1. BiCs$_{3}$S$_{4}$ [No. 62]: r2SCAN meta-GGA V/N 38 Å^3/atom
2. Ta$_{2}$ZrC$_{3}$ [No. 71]: r2SCAN+rVV10 V/N 12 Å^3/atom
3. Ag4CuCd7In4Se15At [P1]: HSEsol V/N 28 Å^3/atom
4. LaMgZnTaO6 [P42/n]: r2SCAN meta-GGA V/N 12 Å^3/atom
5. MoYO$_{3}$ [No. 62]: r2SCAN+U V/N 12 Å^3/atom
6. KLa7Pt2Rh2Te6 [P-3m1]: r2SCAN+rVV10 V/N 31 Å^3/atom
7. WK$_{2}$S$_{4}$ [No. 62]: HSE06+D3 V/N 27 Å^3/atom
8. Bi$_{3}$PbTi$_{3}$Cs [No. 166]: r2SCAN+rVV10 V/N 28 Å^3/atom
9. Pt$_{2}$Ta$_{3}$B$_{4}$ [No. 71]: r2SCAN meta-GGA V/N 11 Å^3/atom
10. Zr$_{6}$ON [No. 155]: r2SCAN meta-GGA V/N 18 Å^3/atom
11. NiGe$_{2}$O$_{6}$ [No. 136]: HSEsol V/N 9 Å^3/atom
12. ZnMgGeSeBrCl$_{3}$ [No. 156]: r2SCAN meta-GGA V/N 25 Å^3/atom